First-principles data

monoclinic hafnia [P2<sub>1</sub>/c, monoclinic], (Sn<sub>Hf</sub>–W<sub>Hf</sub>) defect complex, charge 0, spin 1, about C1 symmetry, nucleus: W with 7 O at 2.02 to 2.19 Å, part of the defect and with the most spin by DD-PBE0 on HSE06 geometries (remark: transition-metal guests' couplings missed their lab check; much of the isotropic part may be the PAW potential's error; the PAW potential made test molecules' isotropic parts too large; the orbital term is left out, and may be large; the isotropic part lacks core polarization) -> ¹⁸³W isotropic hyperfine coupling constant -195 MHz